Computed values

PtPdRb<sub>4</sub>C<sub>4</sub> (0 1 0) surface [C2/m], 8.0-Å-thick slab; DFT-r2SCAN (remark: doubtful: it includes the strain energy of another functional's geometry); E<sub>surf</sub> 0.41 J/m2
ordered W<sub>0.5</sub>Mo<sub>0.5</sub>S<sub>0.25</sub>Se<sub>1.75</sub> [Cm], neutral S antisite on the Se site (site 5 of 7), 24-atom cell, μ<sub>i</sub> = μ<sub>i</sub>(pure element); PBE+D3(BJ); formation enthalpy -0.51 eV
InSb3Te6, P substituting for Te (site 5 of 6) in a sheet, 8.33% P; DFT-PBEsol (remark: doubtful); E<sub>vac</sub> − E<sub>F</sub> 5.01 eV
ordered Sn<sub>0.5</sub>Ge<sub>0.5</sub>Sb<sub>2</sub>Se<sub>2</sub>Te<sub>2</sub> [Cm], sheet, 1-layer-thick film; DFT-HSE06 (remark: doubtful: the step to a band edge, which was taken from another method's bands, may not hold here); calculated VBM–CBM gap 0.24 eV